First-principles data

Calculations on the point defect Rh(Mo) in rhombohedral MoS2 (7.69% Rh) with HISS yield a computed largest gap near EF of 1.141 eV, a computed electronic gap between occupied and empty levels of 1.141 eV, a cell spin magnetic moment of 3 Bohr magnetons and a maximum spin magnetic moment on a single atom of 0.456 Bohr magnetons.
Calculations on GaInAgLa in F-43m with HSE06 yield a computed bandgap energy of 0.00 eV.
Calculations on the (001) surface plane of WLa2N4 in Fddd (16.4 Å film) with r2SCAN+SOC (remark: doubtful: it includes the strain energy of another functional's geometry) yield a γ_surf of 1.03 J m⁻².
Calculations on the point defect Co(Gd)^× in AlCoGd3S7 in P63 (24-atom cell) with PBEsol+DMFT yield a largest lasting magnetic moment of any d shell in the paramagnetic regime of 1.155 Bohr magnetons and a largest equal-time local magnetic moment of any d shell of 1.532 Bohr magnetons.
Calculations on the (010) surface plane of Zn2Mg2S3Te in Cm (8.0 Å film) with HSE06 yield a computed bandgap energy of 3.55 eV.
With r2SCAN+SOC, we obtain for the point defect Cd(Zn) in ZnPt6Sc in P4/mmm (1 in 4) an energy of substitution of 0.61 eV.
Calculations on the point defect Al(B) in NiB in C2/c (1 in 16) with LDA yield a near-Fermi-level density of states (DOS, window half-width ≈ 0.4 eV) of 0.459 states/eV per atom.
With HSE06, we obtain for the point defect Vac(As)^× in ScAsSe in I4/mmm (30-atom cell) a computed electronic gap between occupied and empty levels of 0.000 eV.
With r²SCAN, we obtain for the (110) surface plane of Sn5Te6 in C2/m (12.4 Å film) a γ_surf of 0.19 J m⁻².
Calculations on the point defect Vac(P)^× (site 1 of 2) in B3P2As in P3m1 (24-atom cell) with GW (G0W0 from HSE06) (remark: doubtful: the cell, or its vacuum, may be too small for this result) yield a computed largest gap near EF of 1.648 eV and a computed electronic gap between occupied and empty levels of 1.648 eV.
With GGA-PBEsol, we obtain for the point defect Vac(O)^× in ReYbBa2O6 in Fm-3m (40-atom cell, from the pure elements) an energy of formation of 5.69 eV.
Calculations on the point defect Vac(N)^× (site 1 of 4) in ordered Ga0.75Al0.25N in Fmm2 (32-atom cell) with r2SCAN+D3(BJ) yield a cell spin magnetic moment of 1 Bohr magnetons and a maximum spin magnetic moment on a single atom of 0.097 Bohr magnetons.
With HSE06, we obtain for InK4Cl5 in I4/m a V/N of 32.3 A^3/atom.
Calculations on Rh substituting for Ir in CrIr in P-6m2 (1 in 18) with PET-MAD-S 1.6 (machine-learned potential) yield an energy of substitution of 0.23 eV.
Calculations on the point defect Au(Se) (site 1 of 2) in epsilon-InSe (1 in 16) with r2SCAN+D3(BJ) yield a lattice parameter a of 4.028 Å, a lattice constant c of 16.50 Å, an average distance from the dopant site to its 3 nearest neighbors of 2.712 Å and a change in cell volume per atom of -1.977 %.
With MACE-MPA-0 (machine-learned potential), we obtain for Ru3Ni5 in Amm2 a V/N of 12.1 A^3/atom.
With GGA-PBEsol, we obtain for the (010) surface plane of Na3BrI2 in Immm (9.4 Å film) an ionisation energy of 5.78 eV.
Calculations on ordered Sr0.8Ca0.2O in I4/m with r2SCAN+D3(BJ) yield an E_f of -3.08 eV/atom.
Calculations on the point defect Vac(Mo)^× (site 3 of 3) in RhMo5Nb6 in C2/m (24-atom cell) with r²SCAN yield a near-Fermi-level density of states (DOS, window half-width ≈ 0.4 eV) of 0.648 states/eV per atom.
With BEEF-vdW, we obtain for P substituting for N (next to 1 Ti and 5 Zr) in Zr3TiN4 in I4/mmm (1 in 16) a near-Fermi-level density of states (DOS, window half-width ≈ 0.4 eV) of 0.436 states/eV per atom.
Calculations on a 2D sheet of CrTe2I in C2/m (1 layer) with r2SCAN+D3(BJ) yield an electron affinity of 4.39 eV.
Calculations on the (110) surface plane of MoCaO4 in I41/amd (10.4 Å film) with MS1 yield an ionisation energy of 7.78 eV.
Calculations on Sc8AsP3Sb4 in I4/mmm with r2SCAN+SOC yield a computed bandgap energy of 0.00 eV.
With optB88-vdW, we obtain for the (001) surface plane of AlTa3 in Cmcm (9.3 Å film) a near-Fermi-level density of states (DOS, window half-width ≈ 0.2 eV) of 0.822 states/eV per atom.